Calculated properties

r²SCAN+U and HSE06 run on MnZrSnO6 in P4_2nm finished: largest longitudinal component of the piezoelectric stress tensor in any direction = 0.10 C/m2, max. longitudinal piezo coefficient d = 0.5 pC/N, largest piezoelectric shear constant d = 0.6 pC/N, absolute value of the hydrostatic piezoelectric charge coefficient = 0.2 pC/N, maximum longitudinal piezoelectric voltage coefficient g33* = 2.9 mV m/N, max. coupling kt² = 0.0 %
r²SCAN run on Zr2NiAs2 in P6_3/mmc finished: percent expansion of the a axis for 1% volume expansion = 0.23, percentage change in lattice constant c for a volume change of 1% = 0.53